Calculated properties

Task: estimate the PBEsol ΔSCF on r²SCAN geometries result for a Ti atom (bonded to 5 N at 1.97 to 2.14 Å; 2.3 Å from the defect's centre; in the electrode's outer plane) at an O vacancy (2.1 Å into the amorphous HfO2 from the electrode's outer plane) in a stack of amorphous HfO2 between TiN(001) electrodes with 5.2 more O per nm² (remark: atoms' shifts narrowly missed their lab check; one small model of the interface; the stack has a lower, rebuilt form; includes a wider rearrangement of the stack; atoms move off their sites).
Answer: Ti 2p core-level shift relative to the same atom in the defect-free structure -0.61 eV, Ti 2p initial-state shift referenced to the same atom without the defect -0.35 eV and Ti 2p ΔBE, final-state part (with defect minus without, same atom) -0.26 eV

Q: What does HSE06 ΔSCF on r²SCAN geometries give for Ge on Ti's site in anatase TiO2 (I41/amd) (charge 0, atom: Ti with 6 O at 1.91 to 2.03 Å, 3.0 Å from the defect) (remark: such values missed their lab check, which had only other elements)?
A: The E_B(Ti 2p) − E_B(Ti 2p, perfect crystal) is -0.05 eV.